- Ir(111) (clean surface), surface Ir atom (bonded to 9 Ir, and to C and Al of the adsorbate; 0.2 Å above the adsorbate-free surface's top heavy atom) beside intact adsorbed AlMeCl2, coverage 0.98 per nm²: r2SCAN+rVV10 shortest Ir–Ir bond 2.69 Å, longest Ir–Ir bond length 2.84 Å, surface–adsorbate Ir–C bond length 2.18 Å, surface–adsorbate Ir–Al bond length 2.54 Å